Q: What does r²SCAN+rVV10 give for a top Ga atom (originally bonded to 3 O) carrying 3 Cl (the surface has 3 H on its O atoms) on clean β-Ga₂O₃(010) (surface area of 1.37 nm² per cell) (remark: a state may be metastable; the surface is metastable, as it has a lower form)?
A: The Bader charge of the Ga atom is 1.80 e, the total Bader charge of the ligands is -1.79 e, the outward displacement of the Ga atom is 1.65 Å, the length of the Ga atom's shortest bond to the surface is 1.86 Å and the number of the Ga atom's remaining bonds to the surface is 2.